Crystal, Method, Remark, Thermochemical threshold at 0 K [eV]
gas-phase dissociative ionization e⁻ + SiMe3(SMe) → SiMe2(SMe)⁺ + CH3 + 2 e⁻, PBE0-D3(BJ)//ωB97X-D3(BJ), not checked against measurements, 9.77